- tetragonal Al3Fe2Mn [P4/mmm], (101)-oriented surface, 5.4 Å film: HSE06 hybrid DFT (remark: doubtful) work function φ 4.17 eV
- monoclinic AlAu8Pd2 [C2/m], (100)-oriented surface, 20.7 Å film: DFT (PBEsol) work function φ 4.92 eV
- SnZnSSe, Br substituting for Se in a sheet, 25% Br: HSE06 hybrid DFT (remark: doubtful: the run may have ended in a false, metastable or unconverged electronic or spin state) work function φ 5.06 eV
- SnAg3, slab cut parallel to the (0001) plane, about 7 Å thick: DFT-LDA work function φ 4.80 eV
- monoclinic Mo10Ta [C2/m], (110)-oriented surface, 8.3 Å film: rev-vdW-DF2 work function φ 3.71 eV
- tetragonal ordered W0.625Mo0.375 [P4/mmm], (110)-oriented surface, 4.4 Å film: HSE12s work function φ 4.59 eV
- MgPd2Ag6 [C2/m], (001) surface, 6.0 Å film: r2SCAN meta-GGA work function φ 4.31 eV
- tetragonal GaHfSc2 [P4/mmm], (110)-oriented surface, 9.0 Å film: HSE06 hybrid DFT work function φ 3.63 eV
- cubic Rh2MnSc [Fm-3m], (110)-oriented surface, 8.7 Å film: DFT (PBEsol) work function φ 4.27 eV
- LiTaRuSi [F-43m], (110) surface, 14.8 Å film: r2SCAN-L work function φ 3.55 eV
- VSe2H, neutral vacant vanadium site (Va_V) in a sheet, 48-atom cell: DFT (PBEsol) (remark: doubtful) work function φ 5.36 eV
- rhombohedral AgNiF2 [R-3m], (11-20)-oriented surface, 7.3 Å film: HSE06 hybrid DFT (remark: doubtful) work function φ 3.32 eV